DFT results

Crystal	Symmetry	Functional	Cell volume per atom [Å3/atom]
Mn3PtBe	No. 19	DFT-r2SCAN	13.5